SrVHO2 in P4/mmm by r2SCAN meta-GGA → average on-site force constant of Sr 105 N/m, average on-site force constant of V 292 N/m, average on-site force constant of O 177 N/m, average on-site force constant of H 77 N/m